Ca4NPTe (space group Cmcm) / DD-r²SCANH+SOC / calculated band gap 1.82 eV